Calculated properties

optB86b-vdW run on bilayer heterojunction with a PtSe₂ top layer and a polar CuBiP₂S₆ bottom layer, PtSe₂ on the polar layer's Cu-bearing face, √3×√3 on 1×1 cells twisted by 30°, polar layer strained to fit with its dipole pointing at the interface (remark: not checked against measurements) finished: conduction band minimum of PtSe₂ relative to the vacuum level below the polar layer = -4.786 eV